Simulation summary

| formula | space group | method | E_form [eV/atom] |
|---|---|---|---|
| monoclinic CeFeAl3Si | P21/m | r2SCAN | -0.3 |
| monoclinic LaRuB | P21/c | r2SCAN | -0.4 |
| RaO | Fm-3m | r2SCAN | -2.5 |
| monoclinic Ag3AlP2 | P21 | r2SCAN+rVV10 | -0.2 |
| monoclinic GeTeSe4 | C2/m | r2SCAN+rVV10 | -0.1 |
| trigonal BiPtTiO6 | P312 | r2SCAN+rVV10 | -1.5 |
| Mg2HfSnO6 | R3 | r2SCAN+U+rVV10 | -3.0 |
| triclinic Cr2GeO5 | P-1 | r2SCAN | -2.2 |